Formula  Symmetry  Case  Method  Work function [eV]
Sc₃Se₄  No. 65  (010) slab  DFT-r2SCAN  4.19
MoTc₄Si₃  No. 63  (201) slab  DFT-r2SCAN  4.56